We ran GGA-PBEsol on BaAg$_2$Se$_2$ (space group I4/mmm) and found that its shear modulus (Hill average) is 22.28 GPa, its Young's modulus (Hill average) is 59.16 GPa, its elastic constant C11 is 96.56 GPa, its elastic constant C12 is 33.90 GPa and its elastic constant C13 is 41.20 GPa.